Calculated properties

crystal & symmetry & experiment & functional & result \\
\hline
Na$_{3}$LaS$_{3}$ & Pm$\bar{3}$m & - & r²SCAN+rVV10 & density 2.68 g/cm³; cohesive energy 4.10 eV/atom \\
Np2IrGa8 & P4/mmm & - & r²SCAN & density 9.92 g/cm³; cohesive energy 4.02 eV/atom; states at Fermi level 0.361 per eV per atom \\
CsCl-type TlF & Pm$\bar{3}$m & TlF (Pbcm): cohesive energy = 582 kJ/mol (heats of formation); TlF (orthorhombic, Pbcm): density = 8.36 g/cm³ & GGA-PBE & density 9.20 g/cm³; energy above competing phases 122 meV/atom; cohesive energy 3.19 eV/atom \\
CrVO$_{4}$ & I4$_{1}$md & - & r²SCAN+U & density 4.72 g/cm³ \\
BaCdO$_{2}$ & P3$_{1}$21 & - & r²SCAN+rVV10 & density 6.06 g/cm³; cohesive energy 4.34 eV/atom \\
Na2Mn5Ge2O10 & C2 & - & r²SCAN+U & density 3.98 g/cm³; energy above competing phases 74 meV/atom \\
U$_{2}$RuGa$_{8}$ & P4/mmm & - & r²SCAN & density 9.23 g/cm³; energy above competing phases -5 meV/atom; cohesive energy 4.06 eV/atom; states at Fermi level 0.35 per eV per atom \\
Cs2KInBr6 & Fm-3m & - & r²SCAN+rVV10 & density 4.00 g/cm³; cohesive energy 3.06 eV/atom \\
Sr$_{2}$OTe & P4/nmm & - & r²SCAN+rVV10 & density 4.94 g/cm³; energy above competing phases 1 meV/atom; cohesive energy 4.85 eV/atom \\
Os$_{2}$Ir$_{4}$Be$_{4}$Si$_{5}$ & Fmmm & - & r²SCAN & density 12.27 g/cm³; energy above competing phases 196 meV/atom; cohesive energy 5.99 eV/atom; states at Fermi level 0.38 per eV per atom \\
Ca$_{2}$EuSbO$_{6}$ & R3 & - & r²SCAN & density 5.41 g/cm³; energy above competing phases 34 meV/atom; cohesive energy 5.31 eV/atom \\
V2ReBr8 & P2 & - & r²SCAN+U & density 4.96 g/cm³ \\
LiGd$_{2}$SbO$_{6}$ & P2$_{1}$/c & - & GGA-PBE & density 7.15 g/cm³; energy above competing phases 27 meV/atom; cohesive energy 5.62 eV/atom \\
cubic NiO & - & density = 6.809 g/cm³ (bunsenite, X-ray density) & r²SCAN+U & density 6.78 g/cm³; energy above competing phases -153 meV/atom \\
Tm4Ni2InGe4 & C2/m & - & GGA-PBE & density 9.33 g/cm³; energy above competing phases -13 meV/atom; states at Fermi level 0.31 per eV per atom \\
Cs$_{5}$AuSn$_{4}$ & I$\bar{4}$ & - & r²SCAN & density 4.49 g/cm³; energy above competing phases 37 meV/atom; cohesive energy 2.34 eV/atom \\
BiSnI2 & R-3m & - & r²SCAN+rVV10 & density 6.07 g/cm³; energy above competing phases 27 meV/atom; cohesive energy 2.60 eV/atom \\
Y$_{7}$Mg$_{3}$H$_{8}$ & P4/mmm & - & r²SCAN & density 3.81 g/cm³; energy above competing phases 3 meV/atom; cohesive energy 3.49 eV/atom; states at Fermi level 0.39 per eV per atom \\
BiF3 & Pnma & BiF3 (phase not stated): density = 8.3 g/cm³, cohesive energy = 3.47 eV per atom (heats of formation) & r²SCAN & density 7.94 g/cm³; energy above competing phases -314 meV/atom; cohesive energy 3.84 eV/atom \\
LiBeAs & R3m & LiBeAs (ZrSiS type, P4/nmm): density = 3.41 g/cm³ (single crystal) & r²SCAN & density 3.65 g/cm³; energy above competing phases 51 meV/atom; cohesive energy 3.28 eV/atom \\
CsMnCl3 & R-3m & density = 3.49 g/cm³ (CsMnCl3 I (rhombohedral, 9-layer), X-ray density) & r²SCAN & density 3.50 g/cm³; energy above competing phases -23 meV/atom; cohesive energy 3.52 eV/atom \\
NaFe2As2 & I4/mmm & - & r²SCAN & density 4.87 g/cm³; energy above competing phases -15 meV/atom; cohesive energy 3.53 eV/atom; states at Fermi level 0.14 per eV per atom \\
LiIn2F7 & Aem2 & - & r²SCAN & density 4.01 g/cm³; energy above competing phases 25 meV/atom; cohesive energy 4.12 eV/atom \\
Ti$_{3}$O & Immm & - & GGA-PBEsol & density 5.00 g/cm³; states at Fermi level 0.79 per eV per atom \\
chalcopyrite TlAgSe$_{2}$ & I$\bar{4}$2d & - & r²SCAN+rVV10 & density 6.80 g/cm³; energy above competing phases 25 meV/atom; cohesive energy 2.95 eV/atom; states at Fermi level 0.01 per eV per atom \\
rocksalt CdTe & - & CdTe (F-43m): cohesive energy = 2.2 eV per atom; CdTe (cubic, F-43m): density = 5.86 g/cm³ & r²SCAN & density 7.08 g/cm³; energy above competing phases 168 meV/atom; cohesive energy 2.07 eV/atom; states at Fermi level 0.42 per eV per atom \\
BaAgF$_{6}$ & C2/m & - & r²SCAN & density 5.00 g/cm³; energy above competing phases -43 meV/atom; cohesive energy 3.53 eV/atom \\
SrSnS$_{3}$ & Pnma & - & r²SCAN & density 4.37 g/cm³; energy above competing phases 4 meV/atom; cohesive energy 4.08 eV/atom \\
VTeS & C2/m & - & r²SCAN & density 4.89 g/cm³; energy above competing phases 105 meV/atom; cohesive energy 4.09 eV/atom; states at Fermi level 0.41 per eV per atom \\
MoSiI$_{2}$Br$_{5}$ & P2$_{1}$ & - & r²SCAN+U+rVV10 & density 4.16 g/cm³; energy above competing phases 10 meV/atom \\
LuIrSe$_{3}$ & Pnma & - & r²SCAN & density 9.60 g/cm³; energy above competing phases 183 meV/atom; cohesive energy 4.86 eV/atom \\
RbCrS$_{2}$ & R$\bar{3}$m & - & r²SCAN & density 3.87 g/cm³; energy above competing phases -27 meV/atom; cohesive energy 3.75 eV/atom \\